| formula | symmetry | method | volume [Å³/atom] |
|---|---|---|---|
| SrCaRh2In8 | Pmm2, No. 25 | PET-OMat-S (machine-learned potential) | 24.2 |